Hf$_2$NbC$_3$ [P-3m1, #164]; PBEsol (remark: without LO-TO splitting); highest Γ-point phonon frequency 648 cm^-1
NbFeCoGa [F-43m]; PBEsol; unit-cell parameter a 5.860 angstrom; D$_{calc}$ 9.157 g/cm^3; average nearest-neighbor distance 2.537 angstrom; average distance between Nb and its 8 nearest neighbours 2.537 angstrom